When Nb2CN (space group P4/nmm) is calculated with DFT (PBE) (remark: doubtful), the mean density of states in a window of roughly ±0.4 eV centred on EF is 0.461 states/eV per atom.
We ran r2SCAN+D3(BJ) on In3Al3N4Sb2 (space group P3m1) and found that its mean density of states in a window of roughly ±0.4 eV centred on EF is 0.188 states/eV per atom.